Simulation summary

DFT-r2SCAN predicts that ThCr2Si2-type SmNi2As2 has a mean Bader basin volume (Sm) of 18.0 Å³, a mean Bader basin volume (Ni) of 12.6 Å³ and a mean Bader basin volume (As) of 19.1 Å³.
DFT-r2SCAN gives Pd5Te (C2/m, No. 12) a mean Bader basin volume (Pd) of 15.8 Å³ and a mean Bader basin volume (Te) of 17.7 Å³.
r2SCAN+U predicts that K3FeO4 (Pnma, No. 62) has a mean Bader basin volume (K) of 18.9 Å³, a mean Bader basin volume (Fe) of 8.3 Å³ and a mean Bader basin volume (O) of 17.4 Å³.
r2SCAN+rVV10 gives KBeTiTe3 (P21/m, No. 11) a mean Bader basin volume (K) of 21.9 Å³, a mean Bader basin volume (Be) of 3.0 Å³, a mean Bader basin volume (Ti) of 12.0 Å³ and a mean Bader basin volume (Te) of 44.1 Å³.
r2SCAN+rVV10 predicts that Ti2Te3 (P21/m) has a mean Bader basin volume (Ti) of 11.7 Å³ and a mean Bader basin volume (Te) of 34.8 Å³.
r2SCAN+rVV10 predicts that C10H10N4 (P-1, No. 2) has a mean Bader basin volume (C) of 8.9 Å³, a mean Bader basin volume (H) of 6.3 Å³ and a mean Bader basin volume (N) of 15.0 Å³.
r2SCAN+U predicts that Cu3MgFe2O8 (R-3m, No. 166) has a mean Bader basin volume (Cu) of 7.9 Å³, a mean Bader basin volume (Mg) of 4.4 Å³, a mean Bader basin volume (Fe) of 9.4 Å³ and a mean Bader basin volume (O) of 12.0 Å³.
DFT-r2SCAN predicts that BaBi2Mo4O16 (C2/c) has a mean Bader basin volume (Ba) of 24.8 Å³, a mean Bader basin volume (Bi) of 16.6 Å³, a mean Bader basin volume (Mo) of 10.0 Å³ and a mean Bader basin volume (O) of 14.8 Å³.
r2SCAN+rVV10 predicts that BiSc3Te2 (I4/mmm) has a mean Bader basin volume (Bi) of 39.8 Å³, a mean Bader basin volume (Sc) of 12.6 Å³ and a mean Bader basin volume (Te) of 38.2 Å³.
DFT-r2SCAN predicts that Ag3Zn2 (Fdd2, No. 43) has a mean Bader basin volume (Ag) of 17.6 Å³ and a mean Bader basin volume (Zn) of 13.6 Å³.
DFT-r2SCAN predicts that SrBi2Ta2O9 (Aea2) has a mean Bader basin volume (Sr) of 15.3 Å³, a mean Bader basin volume (Bi) of 19.9 Å³, a mean Bader basin volume (Ta) of 9.0 Å³ and a mean Bader basin volume (O) of 13.6 Å³.
DFT-r2SCAN predicts that ordered Zr0.25Ti0.75 (Cmcm, No. 63) has a mean Bader basin volume (Zr) of 23.8 Å³ and a mean Bader basin volume (Ti) of 17.2 Å³.